First-principles data

Crystal & Space group & Case & Functional & Calculated band gap [eV] & lab value \\
\hline
ordered KTa$_{0.5}$Nb$_{0.5}$O$_3$ & P4/mmm & under 4 GPa & HSE06@PBE & 3.53 & KTa0.5Nb0.5O3 (alloy) at ambient pressure: band gap = 3.6 eV \\
ordered Hf$_{0.5}$Zr$_{0.5}$NbO$_4$ & Pmm2 & under biaxial strain of +2.25% in the (001) plane & PBE & 0.00 & - \\
perovskite RbCoF$_3$ & - & - & SCAN & 0.00 & - \\
AlGaAsP & Pmm2 & +2.4% biaxial strain in the (010) plane & HSE06@PBE & 1.97 & - \\
Co$_3$Cu$_3$Sn$_2$ & Pmm2 & +1.2% [100] uniaxial strain & PBEsol & 0.00 & - \\
rock salt KCl & Fm$\bar{3}$m & - & MS2 & 5.67 & band gap = 8.7 eV (rock salt, mostly low-temperature values) \\
ordered CsBaCl$_{1.5}$I$_{1.5}$ & Pmmm & at the lattice parameters of Cs$_2$Pb$_2$Cl$_3$I$_3$ & PBE & 3.70 & - \\
ordered CoGe$_{0.25}$Si$_{0.75}$ & R3 & under biaxial strain of -0.5% in the (0001) plane & r2SCAN & 0.00 & - \\